Simulation summary

With vdW-DF3-opt1, we obtain for ZrGeSSe3 [Cmc2_1] (remark: doubtful: it includes the strain energy of another functional's geometry) a ΔEf of -0.87 eV/atom.
Calculations on the ordered In0.2Ga0.8P0.8Sb0.2(100) surface [Imm2] (4.0 Å film) with HISS yield an ionisation energy of 6.11 eV.
Calculations on a vanadium-for-Nb substitution (site 3 of 3) in Ta7Nb5 [Cmmm] (1 in 10) with r2SCAN meta-GGA yield a unit-cell parameter a of 6.600 Å, a unit-cell parameter b of 19.73 Å, a cell parameter along the c axis of 3.293 Å, an average nearest-neighbor distance at the 8-coordinate dopant site of 2.811 Å and a relative change in mean atomic volume of -0.995 %.
With HSE06 hybrid DFT, we obtain for Sb substituting for Cd in CdSnZn2Te4 [I-4] (1 in 4) (remark: doubtful) a substitution energy of 2.51 eV.
With HSE06 hybrid DFT, we obtain for a slab model of the (001) surface of Fe2Pd8Au (about 12 Å thick (on the ordered crystal's own axes), with Ni for the outermost Pd) a computed band gap Eg of 0.00 eV.
With HSE12, we obtain for ordered Mg0.5Zn0.5Ga2Se3Te [C2] a me* of 0.19 mₑ.
Calculations on a neutral Al-on-In antisite (site 4 of 4) in In2AlPSb2 [P3m1] (48-atom cell, from the pure elements) with r2SCAN meta-GGA yield an E_form of -0.38 eV.
With DFT (PBEsol), we obtain for a Mn-for-Ti substitution in baddeleyite-type TiO2 (1 in 8) a M_tot per cell of 3 μB and a largest on-site spin moment of 2.448 μB.
Calculations on ordered LiSi0.5Ge1.5As3 [P1] with DFT (PBEsol) yield an incompressibility of 48 GPa.
With LAK, we obtain for Al substituting for As (3-fold site) in alpha-As2Te3 [C2/m] (1 in 12) (remark: doubtful: it includes the strain energy of another functional's geometry) a substitution energy of -0.80 eV.
With TASK, we obtain for the (100) surface of Ti2Al3 [I4/mmm] (8.3 Å film) a D(E) averaged from about 0.2 eV below to about 0.2 eV above EF of 0.593 states/eV per atom.
With rMS-RPBEl, we obtain for the LaSc2Ga2(100) surface [I4/mmm] (4.4 Å film) a WF of 2.55 eV.
With HSE06+D3, we obtain for a sheet of TaMoReSe6 [Cm] (3 layers) a computed band gap Eg of 1.27 eV.
Calculations on the (001) surface of YCoAl2 [Cmcm] (10.5 Å film) with WC yield a WF of 3.78 eV.
Calculations on Hf5Fe2Au [I4/mcm] with DFT (PBEsol) yield a D(E) averaged from about 0.4 eV below to about 0.4 eV above EF of 0.901 states/eV per atom.
With r2SCAN+rVV10, we obtain for the (001) surface of LuPO4 [I41/a] (5.5 Å film) an ionisation energy of 7.59 eV.